Calculated properties

[PBEsol on r²SCAN geometries] Be dissolved interstitially in amorphous silicon nitride SiN:H with 20% H, E_F = (E_VBM + E_CBM)/2 (remark: not checked against measurements; the glass is a bond-switching model; no lower charge was tried; the guest binds to a flaw of the glass in some cells; this method may prefer other sites): equilibrium charge state = 0.00 e
[HSE06 + one-dimensional multiphonon theory] wurtzite ZnO [P63mc], Au on Zn's site, net spin 0 μB at charge +1 and 1 μB at charge 0 (remark: a lower electronic state was found; one vibration describes it poorly; other routes probably dominate; such values missed their lab check badly, and real capture can be far faster): σ_n (direct multiphonon, 300 K, q = +1) = 3.1e-15 cm², σ_n (direct multiphonon, 150 K, q = +1) = 3.1e-15 cm², σ_n (direct multiphonon, 450 K, q = +1) = 3e-15 cm², electron trapping coefficient at 300 K via direct multiphonon emission, trap charge state +1 prior to capture = 7.3e-08 cm³/s, local Arrhenius activation energy of the electron-capture cross-section σ_n at about 300 K, trap charge +1 before capture = 0.00 eV
[r2SCAN] ruthenium metal (Ru) [#194], free-standing (101̄0) nanofilm (thickness 1.17 nm), 10-layer slab, Ru-terminated on both sides with an as-cut outer interlayer spacing of 0.78 Å, ordered H adlayer on the top surface at 8.7 atoms/nm² (remark: not checked against measurements; magnetic here, unlike the bulk, perhaps spuriously): hydrogen adsorption energy ΔE_ads per adatom (referenced to ½ H₂, negative if favorable, without zero-point correction) = -0.62 eV
[LAK on r²SCAN geometries] In-Ga-O in the amorphous phase (In:Ga at. ratio 1:5), O atom (bonded to 2 In and 1 Ga; 3.31 Å from the defect) at interstitial H (charge -1; as a hydroxyl; nearest metals Ga at 2.2 Å, Ga at 2.4 Å, In at 2.7 Å, In at 3.0 Å and Ga at 3.2 Å) (remark: such values missed their lab check; a learned potential made the glass; metals trap two of the electrons, and in HSE06 such forms are almost never as stable as charge +1; includes a lasting rearrangement of the glass): ¹⁷O quadrupolar coupling constant C_Q = 3.58 MHz
[r²SCAN with semicore states] amorphous In-Ga-Zn oxide (In:Ga:Zn = 10:1:1), Ga atom (bonded to 4 O at 1.82 to 1.88 Å), defect-free, quenched sample 6 (remark: such values missed their lab check; a learned potential made the glass): ⁷¹Ga C_Q = 13.6 MHz
[PW6B95-D3(BJ)//ωB97X-D3(BJ)] gas-phase oxidative addition RhCp(CO) + HF → RhHCpF(CO) (remark: the same calculation in ωB97M-V missed its lab check on transition metals' reaction enthalpies): enthalpy of reaction at 298 K = -59.2 kJ/mol
[LAK + Landauer transport] Sc at the Σ9 (114)[1-10] symmetric tilt grain boundary in bcc Mo, substituting for Mo, 1.19 solute atoms per nm² (remark: the same calculation in r2SCAN missed its lab check on pure metals' clean boundaries; may not be converged): increase in resistance-area product over the clean boundary = 0.005 fΩ m², AR = 0.963 fΩ m², 1 − T̄ (T̄ = mean electron transmission probability) = 53.3 %, specific Landauer conductance (per unit area) = 0.5533 ×10¹⁵ S/m²
[r2SCAN] cassiterite (stannic oxide), zinc incorporated on the tin sublattice neighboring nitrogen incorporated on the oxygen sublattice (ZnSn–NO), charge +3, C1 symmetry, local vibrational mode: the highest of 3 (remark: its lab check passed, but had no case like this): harmonic vibrational wavenumber = 1268 cm⁻¹, harmonic frequency ω with nitrogen-15 substituted for the defect's nitrogen-14 atom = 1246 cm⁻¹
[LDA] (111)-stacked superlattice of perovskite-structured BaTiO₃ and CaTiO₃, superlattice of 3 and 1 alternating cation planes, stress-free, P1, pseudocubic a ≤ b ≤ c, clamped single domain at 0 K (remark: the same calculation in r2SCAN+rVV10 missed its lab check; the cell is polar, so this may be a frozen ferroelectric's response): average total (electronic + ionic) dielectric constant = 141, total (electronic + ionic) out-of-plane dielectric constant = 149, zero-frequency relative permittivity along a = 230, static dielectric tensor component ε_bb = 159, static k value in the c direction = 33.6
[rev-vdW-DF2//r²SCAN+rVV10] Au(100) surface carrying 11.9 adsorbed fluorine atoms per nm², with no termination before adsorption, reaction HF(g) → F(surface) + 1/2 H2(g), surface area of 1.34 nm² per cell (remark: r2SCAN+rVV10 missed its lab check; a rebuilt layer, which a real surface needn't reach): mean reaction energy between zero coverage and this coverage = 1.02 eV
[PBE0-D3(BJ)/SMD//B3LYP-D4] titanium silicate model compound SiF₃-OTi(OH)₃ undergoing Si–O cleavage by HF in aqueous medium, extra explicit waters: 3, etchant: 1 M, mechanism: associative (remark: this method missed its lab check; the metal has fewer neighbors than in many solids, so may react far more easily than its film; the metal may hold too few waters; forms with a further bridge, which can be much lower, were left out): Gibbs energy of activation at 25 °C taken as the largest increase from the reactants or any preceding minimum = 44.7 kJ/mol, log10 k (Eyring, per bond, k in s⁻¹, 25 °C, 1 M etchant) = 5.0
[ωB97X-D3(BJ)] gas-phase ligand transfer Sn(N(CH₃)₂)4 + Si₂H₆ -> SnH(N(CH₃)₂)3 + CH₃N(CH₃)SiH₂SiH₃: Sn-H bond length in the first product (bond formed by the reaction) = 1.71 Å, Mayer bond order of the first product's new tin–hydrogen bond = 0.94, first product's Hirshfeld charge on tin = 0.60 e, length of the newly formed Si–N bond in the second product = 1.72 Å, MBO of the newly formed Si–N bond in product 2 = 1.12, net charge on the second product's reaction-site silicon from Hirshfeld population analysis = 0.26 e
[HISS] Ge dangling bond (backed by two Si and one Ge) with added OH near the interface of SiO2 on relaxed Si0.25Ge0.75(001), 0.9 Å deep in Si₀.₂₅Ge₀.₇₅, measured from interface 1 (remark: one site in one model; the site was built around H, so may be tight; a lower structure may be missing; the passivant also bonds to other atoms; its rebonding leaves an atom further out short of a bond; not checked against measurements): dissociation energy into the defect plus a free OH radical (positive if bound), charge +1 conserved = 3.77 eV
[HSE06] H interstitial in amorphous InGaZnO₄ (cooling rate 3 K/ps), structure 6, 168 atoms per cell (remark: a learned potential made the glass; the activation energy is too high, to judge by measurements): migration energy for long-range transport measured from the global-minimum site, charge state +1 = 1.29 eV
[ωB97M-V/SMD//B3LYP-D4] the first transition state in the aqueous cleavage of the Si-O bond of Si(OH)2-O in the ring Si(OH)2O(SiH2O)3 (a cluster model of SiO2) by HF with H3PO4, 3 further explicit waters, etchant at 1 mol/L, its parts already together, associative path; at this point: Si-F forms and H transfer: bond order (Wiberg) of the Si–O linkage to the departing fragment = 0.69, q_IAO(central Si) = 1.91 e, intrinsic atomic orbital (IAO) charge of the departing oxygen = -1.01 e, Wiberg bond index of the forming Si–F bond = 0.21
[r²SCAN+rVV10] bare GaN (101̄0) substrate, C atom (bonded to H and 2 O, and to N of the surface) of intact adsorbed HCOOH, areal coverage of 1.01 per square nanometer (remark: at best metastable, as a reacted form is lower): carbon–hydrogen bond length = 1.10 Å, carbon–oxygen bond length = 1.40 Å, adsorbate–surface C–N bond length = 1.51 Å, vertical position with respect to the top non-H surface atom prior to adsorption = 1.4 Å
[r²SCAN-D4/SMD//B3LYP-D4] H₂SO₄-assisted hydrolysis of the Si–N bond in the silicon nitride cluster model Si(NHSiH₃)₂F-NHSiH₃ in aqueous solution, microsolvated by 3 additional H2O, c(preassociated etchant) = 1 mol/L, associative path (remark: this method missed its lab check): Gibbs free energy of intermediate 6 (adduct) relative to the separated reactants at 25 °C = -1.9 kJ/mol
[HSE06 ΔSCF on r²SCAN+rVV10 geometries] monoclinic HfO₂(001) after fluorination, with 7.6 F atoms/nm² in bridge sites, surface Hf atom (bonded to 4 O, 2 F and H; 1.1 Å below the adsorbate-free surface's top heavy atom) beside intact adsorbed GeH4, areal coverage of 0.95 per square nanometer (remark: its lab check passed, but had no case like this; one of several forms of this termination; the surface is metastable, as it has a lower form; less sure for a transition metal in a compound): XPS chemical shift of Hf 4f7/2 from the substrate component = 0.12 eV
[r²SCAN+rVV10] brookite TiO₂(111) (Pbca, free-standing slab, 4 cation layers), indexed with a = 9.2 Å, b = 5.4 Å, c = 5.1 Å, coverage of 7 H₂O per 74 Å² on each surface (remark: not checked against measurements): tensile (+) or compressive (−) surface stress along the cell's 7.47 Å axis = 0.45 N/m, surface stress in the in-plane direction orthogonal to the 7.47 Å edge of the surface cell (positive values tensile) = -0.06 N/m, magnitude of the surface shear stress along the 7.47 Å cell edge = 0.14 N/m
[r²SCAN+rVV10] (101) surface of α-cristobalite SiO₂ with 4.9 Q³ silanols/nm², band of the rock of CH3 bonded to C (mixed with the C-C stretch of CH3 bonded to C; the 2nd highest in wavenumber of 3 such; 2 modes per cell) at the reacting site after the step O-HfCl3* + iPrOH → O-HfCl2(OiPr)* + HCl (earlier: HfCl4 binds at O-H and loses Cl as HCl), in-plane cell area of 1.6 nm² (remark: not checked against measurements; the product may have lower forms): IR intensity per cell from the dynamic dipole normal to the surface = 4.8 km/mol
[HSE06] fluorine incorporated in place of oxygen in an amorphous In-Zn-O network (In-to-Zn ratio of 1 to 3), at an O site with original bond lengths of 1.95, 1.99 and 2.04 Å (Zn–O) and 2.08 Å (In–O) (remark: a learned potential made the glass; not checked against measurements; one site in one model; one of its charges may have a lower form; may include the glass's own relaxation; the ion has left its site, so it's more like an interstitial near a neutral vacancy; includes a lasting rearrangement of the glass): transition level ε(+/−) measured down from the CBM = -0.98 eV
[r2SCAN] AlSb (F-43m) with Be replacing 3.12% of the Al atoms (5.4×10²⁰ cm⁻³), neutral dopants in a periodic supercell, lattice constants fixed at the undoped r2SCAN+rVV10 values, without SOC (remark: the same calculation in HSE06 missed its lab check): calculated energy gap change due to doping, between the band edges of host character = -0.018 eV
[RPA@PBEsol//r²SCAN+rVV10] Ge(100)-(2×1) passivated with one H per dimer atom, in which 6.3 H/nm² have been swapped for F, reaction H(surface) + HF(g) → F(surface) + H2(g), surface area of 1.28 nm² per cell (remark: r2SCAN+rVV10 missed its lab check on metals): mean reaction energy between zero coverage and this coverage = -0.21 eV
[rev-vdW-DF2] otherwise H-covered Si(001)-2×1, band of the wag of GeH2 bonded to two Ge (mixed with the bend of SiH bonded to Ge and two Si; one mode per cell) at the reacting site after the step Ge2H6(g) → Ge2H5* + H* (at the two atoms of one dimer (bare Si and bare Ge)), 2.4 nm² cell (remark: the product may have lower forms): ω_harm = 579 cm⁻¹
[HSE06] alpha-Al2O3 [R-3c], Pd on Al's site, charge -2, spin 1/2, about C1 symmetry, nucleus: O with 3 Al at 1.77 to 1.88 Å and 1 Pd at 2.43 Å, 2.43 Å from the atom with the most spin: ¹⁷O HFC principal value A_ii (lowest in magnitude) = -1.26 MHz, ¹⁷O principal hyperfine coupling constant (middle by magnitude) = -1.40 MHz, ¹⁷O HFC principal value A_ii (greatest in magnitude) = -7.04 MHz, core-polarization contribution to the ¹⁷O isotropic hyperfine coupling constant = 1.08 MHz
[r²SCAN+rVV10] a shorted capacitor of polar (Pca21) Hf0.5Zr0.5O2 (001) between Mo(110) electrodes, 8 cation planes thick, ordered alloy, bcc Mo strained to fit the film, abrupt single-domain model, polarization counted from cubic fluorite, with Sr in place of all the outermost cations and 1 O removed for each outermost cation at its top interface, polarized away from the top interface (remark: not checked against measurements): polarisation perpendicular to the film for its central atomic structure at E = 0, relative to Fm-3m fluorite = 47.1 μC/cm2, D-field in the middle of the film = 45.2 μC/cm2, out-of-plane strain ε_33 at the film's midplane (reference: bulk at the same in-plane lattice) = 0.2 %, bulk ⟨Δz⟩ (mean out-of-plane polar cation–anion offset) = 0.29 Å
[r2SCAN] Ga-Zn-O in the amorphous phase (Ga:Zn at. ratio 2:1), Zn atom (bonded to 5 O; to 6 O without the defect; 3.42 Å from the defect) at an O vacancy (charge 0; the missing O was bonded to 3 Ga; nearest metals Ga at 1.5 Å, Ga at 1.9 Å, Ga at 2.2 Å, Ga at 3.1 Å and Zn at 3.4 Å) (remark: such values missed their lab check; a learned potential made the glass; includes a lasting rearrangement of the glass): nuclear quadrupole coupling constant C_Q of ⁶⁷Zn = 17.3 MHz, asymmetry parameter η of the electric field gradient tensor = 0.30
[harmonic transition-state theory on RPBE//rev-vdW-DF2] the reaction SiH4* → SiH3* + H* on Ru/Si-terminated CsCl-type RuSi(110) precovered with 2.1 tmm per nm², 0.97 nm² cell, tmm: trimethylenemethane (remark: it may split as it lands): log10(k_1/s⁻¹), forward step, T = 200 °C = 10.0, log10(k_1/s⁻¹), forward step, T = 300 °C = 10.6, log10(k_1/s⁻¹), forward step, T = 400 °C = 11.0
[CCSD(T)//ωB97X-D3(BJ)] vapor-phase conversion of SiH₃I and BH₃ into SiH₄ and BH₂I by exchange of ligands (remark: not checked against measurements; its basis overbinds saddles with such heavy atoms, so the barrier is probably too low): 298 K activation enthalpy for the singlet channel measured from the separated-reactant asymptote = 46.8 kJ/mol
[r²SCAN on r²SCAN+rVV10 geometries] free-standing (101) slab of tetragonal (P42/nmc) Hf₀.₅Zr₀.₅O₂ with 6 cation layers, indexed on a 3.6 × 3.6 × 5.2 Å cell, Hf and Zr in alternate planes, 1×2 cell, bare, doped with 1 Si for Hf per 90 Å² cell, dopants in the middle layers (remark: not checked against measurements): Si solution energy E_sol (α-cristobalite as source, monoclinic HfO₂ as by-product) = 0.775 eV per Si
[ωB97M-V//ωB97X-D3(BJ) (ωB97X-V for some structures)] gas-phase reaction Mo(CO)5 + Si(OH)3(Si(OH)3) → Mo(Si(OH)3)2(CO)5, second reactant: a molecular model of an oxygen vacancy, which is an Si-Si bond; surface modeled: silica: κ_Eck at 100 °C for the highest-lying TS = 1, κ_Eck at 200 °C for the highest-lying TS = 1, κ_Eck at 300 °C for the highest-lying TS = 1, κ_Eck at 400 °C for the highest-lying TS = 1
[PBEsol ΔSCF on HSE06 geometries] amorphous Al2O3 on amorphous In3GaZn2O8, O atom (bonded to 3 Al at 1.77 to 1.94 Å; 2.4 Å from the defect's centre; 4.5 Å into the amorphous Al2O3 from the interface) at an O vacancy (charge +2; 3.3 Å into the amorphous Al2O3 from the interface) in a stack (remark: atoms' shifts narrowly missed their lab check; one small model of the interface; includes a wider rearrangement of the stack): ΔBE(O 1s) vs. the interior mean of defect-free amorphous Al₂O₃ = 0.87 eV, initial-state component of the O 1s binding-energy shift, referenced to the average peak position inside the pristine a-Al₂O₃ = 0.96 eV, O 1s CLS, screening part (ref. mean line inside defect-free a-Al₂O₃) = -0.09 eV